First-principles data

## amorphous InGaZnO$_4$ generated with a cooling rate of 3 K/ps, O atom (neighbours Zn at 1.94 Å (which has 4 O), In at 2.07 Å (6 O), In at 2.10 Å (6 O)), non-defective cell, melt-quench realization 3, spectrum broadened by 1 eV, photon energies calibrated using the experimental ZnO peak
r²SCAN with half a core hole results
remark: such values missed their lab check; a learned potential made the glass
E$_{peak}$ (O K-edge XAS, peak 5 of 5): 547.3 eV